DFT results

With r²SCAN + SOC, we obtain for hole transport in Cd3Te2Se (Cc, no. 9) (remark: The undoped crystal's own electrons and holes change the coefficient by 10 μV/K or more up to 10¹⁸ per cm³ at 900 K, and the second set's often at heavier doping and lower temperature too. Those values hang on the gap, and on giving electrons and holes the same relaxation time. r2SCAN usually makes a gap too narrow. HSE06 gives these bands a gap of 1.23 eV) a maximum PF/τ at 300 K of 6.0 ×10¹⁰ W/(m K² s), a maximum PF/τ at 600 K of 18 ×10¹⁰ W/(m K² s) and a maximum PF/τ at 900 K of 30 ×10¹⁰ W/(m K² s).
Calculations on electrons as charge carriers in Ga3CuAs2Te2 (P-4m2, no. 115) with r²SCAN + SOC (remark: The undoped crystal's own electrons and holes change the coefficient by 10 μV/K or more up to 10¹⁸ per cm³ at 600 K and up to 10¹⁹ at 900 K, and the second set's often at heavier doping and lower temperature too. Those values hang on the gap, and on giving electrons and holes the same relaxation time. r2SCAN usually makes a gap too narrow. HSE06 gives these bands a gap of 0.80 eV) yield a maximum PF/τ at 300 K of 6.8 ×10¹⁰ W/(m K² s), a maximum PF/τ at 600 K of 23 ×10¹⁰ W/(m K² s) and a maximum PF/τ at 900 K of 48 ×10¹⁰ W/(m K² s).